DFT results

According to DFT-r2SCAN, RuPb2 in I4/mcm has a volumetric mass density of 13.09 g/cm3, an average nearest-neighbour interatomic distance of 2.886 angstrom, a unit-cell edge length a of 6.642 angstrom, a c lattice constant of 5.931 angstrom and a ⟨dNN⟩ (Pb site, 15-fold coordination) of 3.346 angstrom.